First-principles data

Crystal; Symmetry; System; Functional; Result
rhombohedral Cd₂HgZn₂Te₅; R3m; R3m order with 10% unlike pairs; DFT-r2SCAN; energy relative to the R3m ordering with 20% unlike pairs -0.267 meV atom⁻¹
cubic Cr₃Ge; Fm-3m; -1% biaxial strain in the (111) plane; DFT-HSE06; net spin moment 0.5 μB per atom